DFT results

Compound  Symmetry  System  Functional  Valence band maximum below the vacuum level [eV]
SnSiO4  I-4  (100) surface, 10.5 Å film  HSEsol  9.3